DFT results

HSE06 on r2SCAN geometries run on non-crystalline In-Ga oxide of metal composition In:Ga = 1:2, O atom (bonded to 2 In and 1 Ga; 2.86 Å from the defect) at interstitial H (charge -1; as H on metal; nearest metals Ga at 1.7 Å, In at 1.9 Å, In at 2.4 Å, Ga at 2.9 Å and Ga at 3.4 Å) (remark: such values missed their lab check; a learned potential made the glass; usually not the lowest form at this charge) finished: ¹⁷O quadrupolar coupling constant C_Q = 5.17 MHz